DFT results

compound  case  functional  remark  closest bonding distance of adsorbate N to surface Sn [Å]  closest bonding distance of adsorbate Si to surface O [Å]  largest adsorption-induced change in Si-N bond length [Å]  largest adsorption-induced change in Si-H bond length [Å]  largest adsorption-induced change in C-N bond length [Å]
SiH3(NMe2) adsorbed on bare rutile SnO2(110)  coverage 0.78 per nm², intact  r²SCAN+rVV10  at best metastable, as a reacted form is lower in r2SCAN+rVV10  2.26  1.77  0.200  0.041  0.038